Task: estimate the r²SCAN result for a neutral I vacancy defect (Vac$_{I}$) (site 1 of 3) in triclinic La$_6$Ge$_3$I$_5$ (P$\bar{1}$) (28-atom cell).
Answer: mean outward shift of the defect site's first shell of neighbours 0.095 Å and largest shift of a host atom 0.097 Å

Q: What does GGA-PBEsol give for a neutral Si vacancy defect (Vac$_{Si}$) (site 2 of 11) in monoclinic Ge$_4$Si$_{11}$C (Cm) (32-atom cell)?
A: The mean outward shift of the defect site's first shell of neighbours is -0.254 Å and the largest shift of a host atom is 0.609 Å.

Q: What does r²SCAN give for a neutral Cs vacancy defect (Vac$_{Cs}$) (next to 4 As, 4 Ca, 4 Cs and 2 P) in tetragonal Ca$_2$Cs$_2$PAs (P4mm) (48-atom cell)?
A: The mean outward shift of the defect site's first shell of neighbours is -0.088 Å and the largest shift of a host atom is 0.344 Å.

Task: estimate the r²SCAN result for a neutral Ir vacancy defect (Vac$_{Ir}$) (site 2 of 2) in hexagonal RhIr$_6$Mo (P$\bar{6}$m2) (24-atom cell).
Answer: mean outward shift of the defect site's first shell of neighbours -0.030 Å and largest shift of a host atom 0.090 Å

Task: estimate the r²SCAN result for a neutral Sb vacancy (site 1 of 2) in Al5P2Sb3 (Imm2) (30-atom cell).
Answer: mean outward shift of the defect site's first shell of neighbours -0.225 Å and largest shift of a host atom 0.648 Å

Task: estimate the r²SCAN result for a neutral Pd vacancy defect (Vac$_{Pd}$) (site 5 of 5) in tetragonal BiPd$_{12}$Y$_3$ (P4/mmm) (32-atom cell).
Answer: mean outward shift of the defect site's first shell of neighbours -0.025 Å and largest shift of a host atom 0.085 Å

Q: What does r²SCAN give for a neutral Hf-on-Mg antisite (site 2 of 2) in Mg3HfZr12 (P4/mmm) (32-atom cell)?
A: The mean outward shift of the defect site's first shell of neighbours is -0.014 Å and the largest shift of a host atom is 0.047 Å.

Task: estimate the r²SCAN result for neutral Co on the vanadium site (Co$_{V}$) in rhombohedral CoV$_3$Ta$_2$ (R$\bar{3}$m) (24-atom cell).
Answer: mean outward shift of the defect site's first shell of neighbours -0.033 Å and largest shift of a host atom 0.065 Å

Task: estimate the GGA-PBEsol result for neutral Ni on the Ge site (Ni$_{Ge}$) in tetragonal NiPtGe (P4/nmm) (24-atom cell).
Answer: mean outward shift of the defect site's first shell of neighbours -0.002 Å and largest shift of a host atom 0.125 Å

Q: What does r²SCAN give for a neutral Sc-on-Al antisite in ScTaAl4 (F-43m) (24-atom cell)?
A: The mean outward shift of the defect site's first shell of neighbours is 0.036 Å and the largest shift of a host atom is 0.044 Å.

Q: What does HSE give for a neutral Al vacancy in NaAlSe2 (C2/m) (32-atom cell)?
A: The mean outward shift of the defect site's first shell of neighbours is -0.243 Å and the largest shift of a host atom is 1.471 Å.

Task: estimate the r²SCAN result for a neutral Cd vacancy defect (Vac$_{Cd}$) (next to 4 Se) in trigonal HgCd$_2$SeTe$_2$ (P3m1) (36-atom cell).
Answer: mean outward shift of the defect site's first shell of neighbours -0.011 Å and largest shift of a host atom 0.199 Å

Task: estimate the r²SCAN result for neutral Pd on the Co site (Pd$_{Co}$) (next to 2 Co, 4 Fe and 6 Pd) in orthorhombic Ni$_3$Pd$_4$Co$_2$Fe$_3$ (Pmm2) (48-atom cell).
Answer: mean outward shift of the defect site's first shell of neighbours 0.045 Å and largest shift of a host atom 0.060 Å

Task: estimate the r²SCAN result for a neutral Se vacancy defect (Vac$_{Se}$) (site 1 of 5) in monoclinic Zn$_5$MgSSe$_5$ (Cm) (36-atom cell).
Answer: mean outward shift of the defect site's first shell of neighbours -0.374 Å and largest shift of a host atom 0.643 Å

Q: What does r²SCAN give for neutral Na on the Ag site (Na$_{Ag}$) in tetragonal AgNa$_2$PO$_4$ (I$\bar{4}$2m) (32-atom cell)?
A: The mean outward shift of the defect site's first shell of neighbours is -0.023 Å and the largest shift of a host atom is 0.033 Å.

Q: What does r²SCAN give for a neutral Al vacancy defect (Vac$_{Al}$) (site 1 of 5) in trigonal Al$_5$GaN$_4$P$_2$ (P3m1) (36-atom cell)?
A: The mean outward shift of the defect site's first shell of neighbours is 0.503 Å and the largest shift of a host atom is 0.509 Å.

Q: What does r²SCAN give for neutral Ta on the Ti site (Ta$_{Ti}$) in orthorhombic Co$_4$Ir$_2$TaTi (Pmm2) (32-atom cell)?
A: The mean outward shift of the defect site's first shell of neighbours is 0.014 Å and the largest shift of a host atom is 0.025 Å.

Task: estimate the r²SCAN result for a neutral N vacancy (next to 3 Hf and 3 Zr) in HfZrMoN3 (P-6m2) (48-atom cell).
Answer: mean outward shift of the defect site's first shell of neighbours 0.024 Å and largest shift of a host atom 0.037 Å

Task: estimate the r²SCAN result for a neutral Sb vacancy (site 5 of 5) in InGa5AsSb5 (P3m1) (36-atom cell).
Answer: mean outward shift of the defect site's first shell of neighbours -0.361 Å and largest shift of a host atom 0.577 Å

Q: What does GGA-PBEsol give for a neutral F vacancy defect (Vac$_{F}$) (site 1 of 2) in tetragonal AgPdRb$_2$F$_6$ (I4/mmm) (30-atom cell)?
A: The mean outward shift of the defect site's first shell of neighbours is -0.229 Å and the largest shift of a host atom is 0.306 Å.

Task: estimate the r²SCAN result for a neutral Mo vacancy in Zr3MoRh2 (P4/mmm) (24-atom cell).
Answer: mean outward shift of the defect site's first shell of neighbours -0.013 Å and largest shift of a host atom 0.079 Å

Task: estimate the r²SCAN result for a neutral S vacancy in La3Sb2S (P-3m1) (24-atom cell).
Answer: mean outward shift of the defect site's first shell of neighbours 0.067 Å and largest shift of a host atom 0.068 Å

Q: What does r²SCAN give for a neutral Hf vacancy (site 2 of 2) in Hf4ZnInC2 (P-6m2) (32-atom cell)?
A: The mean outward shift of the defect site's first shell of neighbours is 0.107 Å and the largest shift of a host atom is 0.341 Å.

Q: What does r²SCAN give for a neutral Bi-on-Y antisite (11-fold site) in Y6CuBi2 (P31m) (27-atom cell)?
A: The mean outward shift of the defect site's first shell of neighbours is 0.012 Å and the largest shift of a host atom is 0.614 Å.

Q: What does GGA-PBEsol give for a neutral Zn vacancy defect (Vac$_{Zn}$) (site 1 of 3) in rhombohedral Zn$_5$HgS$_4$Te$_2$ (R3) (24-atom cell)?
A: The mean outward shift of the defect site's first shell of neighbours is -0.180 Å and the largest shift of a host atom is 0.298 Å.

Q: What does r²SCAN give for neutral P on the As site (P$_{As}$) (next to 2 Al and 2 In) in monoclinic AlIn$_5$P$_4$As$_2$ (Pm) (24-atom cell)?
A: The mean outward shift of the defect site's first shell of neighbours is -0.056 Å and the largest shift of a host atom is 0.059 Å.

Q: What does r2SCAN+rVV10 give for a neutral Se-on-Pt antisite in TiPtS2Se2 (Pm) (24-atom cell)?
A: The mean outward shift of the defect site's first shell of neighbours is 0.076 Å and the largest shift of a host atom is 0.185 Å.

Q: What does r²SCAN give for a neutral Mo vacancy defect (Vac$_{Mo}$) (next to 8 Mo) in tetragonal Mo$_5$W$_2$Nb (I4/mmm) (32-atom cell)?
A: The mean outward shift of the defect site's first shell of neighbours is -0.009 Å and the largest shift of a host atom is 0.032 Å.

Q: What does r²SCAN give for neutral Ga on the Pt site (Ga$_{Pt}$) (site 1 of 4) in tetragonal GaPt$_7$Ca$_2$P$_3$ (I$\bar{4}$m2) (26-atom cell)?
A: The mean outward shift of the defect site's first shell of neighbours is -0.036 Å and the largest shift of a host atom is 0.226 Å.

Task: estimate the r²SCAN result for neutral In on the Zr site (In$_{Zr}$) (13-fold site) in monoclinic In$_2$PdPt$_2$Zr$_3$Mg (Cm) (27-atom cell).
Answer: mean outward shift of the defect site's first shell of neighbours 0.003 Å and largest shift of a host atom 0.231 Å

Task: estimate the r²SCAN result for a neutral O vacancy defect (Vac$_{O}$) (next to 2 Hf and 1 W) in monoclinic WHfO$_5$ (C2/m) (28-atom cell).
Answer: mean outward shift of the defect site's first shell of neighbours 0.041 Å and largest shift of a host atom 0.305 Å

Q: What does HSE give for a neutral Te vacancy (site 4 of 4) in CdZn6Se3Te4 (R3m) (42-atom cell)?
A: The mean outward shift of the defect site's first shell of neighbours is -0.158 Å and the largest shift of a host atom is 0.876 Å.